Na6FeS4 (P63mc): theory against experiment

Lattice constant a
- calculated, r2SCAN: 8.879 Å
- calculated, PBEsol: 8.842 Å
- expt.: 8.95 Å

Lattice constant c
- calculated, PBEsol: 6.844 Å
- calculated, r2SCAN: 6.859 Å
- expt.: 6.91 Å